Calculations on a struck C lattice atom in SiC (space group #216) ([1 0.08 0.09] knock-on in a 184-atom cell at 0 K, 4-fold coordinated by Si, launched 55° from the vector to a bonded neighbour, initial line of flight passing 0.5 Å from the C atom 4.3 Å ahead) with r2SCAN molecular dynamics (remark: not checked against measurements; from the kinematics of one head-on collision with a free atom) yield a threshold H ion energy for any lasting displacement damage of 75.6 eV, a threshold He ion energy for any lasting displacement damage of 28.8 eV, a threshold B ion energy for any lasting displacement damage of 21.7 eV, a threshold F ion energy for any lasting displacement damage of 22.8 eV, a threshold Ar ion energy for any lasting displacement damage of 30.4 eV and a threshold As ion energy for any lasting displacement damage of 45.3 eV.
Calculations on a struck Si lattice atom in ordered Si<sub>0.5</sub>Ge<sub>0.5</sub> (space group #216) (4-fold coordinated by Ge, 144 atoms in the cell, 0 K, knock-on direction ≈3° from [-1-1-1] and 68° from an outward bond vector, Ge atom 4.1 Å ahead and 2.1 Å off that line) with r2SCAN molecular dynamics (remark: not checked against measurements; from the kinematics of one head-on collision with a free atom) yield a threshold H ion energy for any lasting displacement damage of 71.2 eV, a threshold He ion energy for any lasting displacement damage of 21.8 eV, a threshold B ion energy for any lasting displacement damage of 11.9 eV, a threshold F ion energy for any lasting displacement damage of 9.89 eV, a threshold Ar ion energy for any lasting displacement damage of 9.82 eV and a threshold As ion energy for any lasting displacement damage of 12.0 eV.
With r2SCAN molecular dynamics, we obtain for a recoiling N atom in Si3N4 (β-Si3N4 structure, off the threefold axes, bonded to 3 Si, 182-atom cell at 0 K, kicked about 3° off [10-10], 74° from pointing at a bonded neighbour, on a line that passes 0.2 Å from the N atom 4.2 Å ahead) (remark: not checked against measurements; from the kinematics of one head-on collision with a free atom) a threshold H ion energy for any lasting displacement damage of 78.6 eV, a threshold He ion energy for any lasting displacement damage of 28.5 eV, a threshold B ion energy for any lasting displacement damage of 20.0 eV, a threshold F ion energy for any lasting displacement damage of 20.2 eV, a threshold Ar ion energy for any lasting displacement damage of 25.6 eV and a threshold As ion energy for any lasting displacement damage of 37.1 eV.